First-principles data

Formula & Space group & System & Functional & Remark & Result \\
\hline
reaction Cu(hfac)(cod)(g) + Al(CH3CH(CH2)CH3)3(g) → CuAl(s) + cod(g) + 1/3 CH3C(CH2)CH3(g) + 14/3 CH2CCH2(g) + 5/3 CO(g) + 1/3 H2O(g) + 6 HF(g) & - & cod: 1,5-cyclooctadiene, hfac: hexafluoroacetylacetonate & RPBE//rev-vdW-DF2 & this method missed its lab check, putting depositions too far uphill & electronic reaction energy 6.69 eV; reaction free energy with each gas at 1 bar (200 °C) -3.37 eV; reaction free energy with each gas at 1 bar (300 °C) -5.26 eV; reaction free energy with each gas at 1 bar (400 °C) -7.14 eV \\
monoclinic HfO$_2$ & P2$_1$/c & Ba-vacancy pair ($\mathrm{Ba_{Hf}}$–$\mathrm{v_{O}}$), O site, CN = 3 (Hf), d$_{avg}$ = 2.08 Å, M = 0 μB (q = +2), 1 μB (q = +1) & HSE06 & one charge is never the lowest (negative U) & transition level above valence band (+2/+1) 1.22 eV; transition level below conduction band (+2/+1) 4.50 eV \\
hexagonal GaN & P6$_3$mc & Ga-site Ge at a full basal ⟨a⟩ screw dislocation, Burgers vector 1/3⟨11-20⟩, line along ⟨11-20⟩, core structure: shuffle set, in the middle of a six-membered ring, one defect per 12.7 Å of line & dielectric-dependent r²SCAN hybrid on r²SCAN geometries & the same calculation in r2SCAN missed its lab check in Si & binding energy to the dislocation (positive if they attract, charge +1) 0.10 eV \\
α-cristobalite SiO2(101) with 4.9 OCH3 per nm² & - & one impact of a neutral 25 eV Ar atom, incident along the normal, aimed at a point 0.1 Å from the highest Si atom, on a line that passes 1.24 Å from H 1.9 Å above the top and 1.33 Å from C 0.8 Å above the top, slab at 0 K & r²SCAN molecular dynamics & not checked against measurements; the total energy wasn't well conserved; one trajectory, not a mean & kinetic energy of the reflected Ar 1.93 eV; share of its energy that the reflected Ar keeps 7.7 % \\
zinc-blende GeSi & - & Si-site Fe, modeled as ordered, net defect charge -2 e, N↑ − N↓ = 4, scattering by free carriers omitted & r²SCAN + T-matrix and Boltzmann transport & this method missed its lab check on dopants that give free carriers; leaves out scattering by the defect's spin or reorientation; the real, disordered material conducts heat much less well & lattice thermal conductivity at 300 K (1e17 defects/cm³) 127 W/(m K); lattice thermal conductivity at 300 K (1e18 defects/cm³) 121 W/(m K); lattice thermal conductivity at 300 K (1e19 defects/cm³) 93.9 W/(m K); lattice thermal conductivity at 300 K (1e20 defects/cm³) 47.1 W/(m K); lattice thermal conductivity at 300 K (1e21 defects/cm³) 17.2 W/(m K) \\
amorphous InGaZnO4 of low density (4.75 g/cm³) & - & Ga atom (bonded to 4 O; 3.56 Å from the defect) at interstitial H (charge -1; as a hydroxyl; nearest metals In at 2.5 Å, Zn at 2.7 Å, Zn at 2.7 Å, In at 3.6 Å and Ga at 3.6 Å) & HSE06 on r²SCAN geometries & such values missed their lab check; a learned potential made the glass; metals trap two of the electrons, and in HSE06 such forms are almost never as stable as charge +1 & quadrupole coupling C_Q of ⁷¹Ga -10.7 MHz \\
β-Si$_3$N$_4$(0001) with NH$_2$ and NH coverages of 6.0 and 6.0 nm⁻² & - & band of the free N-H stretch of hydrogen-bonded NH2 bonded to Hf and Si (one mode per cell) at the reacting site after the step N-HfCl2(NH2)* + NH3 → N-HfCl(NH2)2* + HCl (earlier: HfCl4 binds at N-H and loses Cl as HCl, then NH3 replaces the grafted group's Cl with NH2, releasing HCl), in-plane cell area of 1.5 nm² & rev-vdW-DF2 & such values missed their lab check in r2SCAN+rVV10; the product may have lower forms & harmonic wavenumber 3351 cm-1 \\
(Al,Gd):HfO$_2$, tetragonal P42/nmc, 6.25% Al plus 6.25% Gd cation-site substitution with compensating vacancies on 3.12% of O sites & - & fully relaxed, single Hf$_{28}$Al$_2$Gd$_2$O$_{62}$ SQS & PBEsol & not checked against measurements; the tetragonal cell is distorted, and is tetragonal only on average & shortest edge of the pseudocubic cell 5.079 Å; middle edge of the pseudocubic cell 5.081 Å; longest edge of the pseudocubic cell 5.136 Å \\